First-principles data

- Fe$_{2}$O$_{3}$ (Pmma), couplings: orders-hse06, transition: Néel, kelvin: 300: HSE06 fit to orders, Monte Carlo (remark: classical, and 1110 K with the quantum factor) Néel temperature T$_{N}$ from a fit to HSE06 energies of magnetic orderings 795 K; vs experimental value: Fe2O3 (hematite, R-3c): Néel temperature = 948 K (natural)
- RuCoBaO$_{5}$ (P4$_{2}$/mmc), transition: Néel: HSE06 fit to orders, Monte Carlo Néel temperature T$_{N}$ from a fit to HSE06 energies of magnetic orderings 185 K